DFT results

C₁₆H₄N₂S₂F₆ (space group P1̄, No. 2) | r2SCAN+rVV10 | hole mass (at 38° from the normal to the bc plane) 5.0 m_e | hole mass (at 25° from [10−1]) 9.4 m_e
Cd₂LaLiO₄ (space group Cmcm, No. 63) | r2SCAN meta-GGA | volume 12.9 Å³ per atom
HfRh3Si2 (space group C2/m) | r2SCAN meta-GGA | mean Bader charge (Hf) 1.86 e | mean Bader charge (Rh) -1.09 e | mean Bader charge (Si) 0.70 e
F₆Fr₂IrRb (space group Fm3̄m, No. 225) | r2SCAN meta-GGA | r2SCAN gap without the coupling 3.09 eV
Cl₆NaRb₂Tl₃ (space group C2/m, No. 12) | r2SCAN+rVV10 | mean Bader charge (Rb) 0.85 e | mean Bader charge (Na) 0.89 e | mean Bader charge (Tl) 0.72 e | mean Bader charge (Cl) -0.79 e
Na2NpTiO6 (space group P4mm) | r2SCAN meta-GGA | nearest neighbours (Ti–O) 1.72 Å | nearest neighbours (Np–O) 2.01 Å | nearest neighbours (Na–O) 2.61 Å
As₆Sc₅Zr₅ (space group Amm2, No. 38) | r2SCAN meta-GGA | volume 19.5 Å³ per atom
Ba₂Pd₄Sn₃Sr (space group P4̄m2, No. 115) | r2SCAN meta-GGA | nearest neighbours (Pd–Sn) 2.69 Å | nearest neighbours (Sr–Pd) 2.93 Å | nearest neighbours (Ba–Pd) 3.54 Å
Ba₂Ge₃Zn (space group Fmmm, No. 69) | r2SCAN meta-GGA | plasma frequency 3.00 eV | rms Fermi velocity 4.46 ×10⁵ m/s | resistivity times mean free path 27.8 ×10⁻¹⁶ Ω m² | lowest plasma frequency 1.33 eV | highest plasma frequency 3.75 eV | resistivity times mean free path along best axis 18.7 ×10⁻¹⁶ Ω m²
CuF₃ (space group R3̄c, No. 167) | r2SCAN meta-GGA | mean Bader basin volume (Cu) 6.9 Å³ | mean Bader basin volume (F) 12.5 Å³
Ag₃SSe₃V (space group R3m, No. 160) | r2SCAN+rVV10 | gap slope with pressure 29.2 meV/GPa | calculated gap slope with log volume -0.71 eV | calculated least direct gap slope with log volume -1.57 eV | hydrostatic bulk modulus 24.4 GPa
La₃MoO₆ (space group R3̄, No. 148) | r2SCAN+U | hole mass (in the ab plane) 9.2 m_e | hole mass (along c) 8.3 m_e
C₆H₆AgNO₃S (space group P2₁/c, No. 14) | r2SCAN+rVV10 | bulk over shear modulus 3.31 | longitudinal sound speed 3.87 km/s | transverse sound speed 1.79 km/s | mean sound speed 2.02 km/s | Debye temperature 277 K | minimum lattice thermal conductivity 0.88 W/(m K)
H₄LiTa (space group P4/mmm, No. 123) | r2SCAN meta-GGA | states at Fermi level with spin-orbit coupling 0.05 per eV per atom | cohesive energy with spin-orbit coupling 3.35 eV/atom
H₂I₄TbY (space group P6̄m2, No. 187) | r2SCAN+rVV10 | electron mass (in the ab plane) 1.3 m_e | electron mass (along c) 0.49 m_e
I₃PbRb (space group Pnma, No. 62) | r2SCAN+rVV10 shifted to the HSE06 gap | onset of direct absorption at 1 per μm 3.23 eV | calculated onset above band gap 0.10 eV | onset of direct absorption at 10 per μm 3.85 eV | direct absorption at 589 nm 0.00 per μm | efficiency of an ideal solar cell 0.5 μm thick by direct absorption 2.5 %